Formula	Case	Theory	Remark	Binding energy to a neighboring Ni vacancy (positive = attractive) [eV]
Sb substituting for Ni in amorphous Zr61Ni39	mean across local environments, one per site	DFT (r2SCAN)	not checked against measurements; a learned potential made the glass; some hops differ from the host atom's; only 2 sites gave a value; sites were chosen for an easy hop of the host's atom	0.11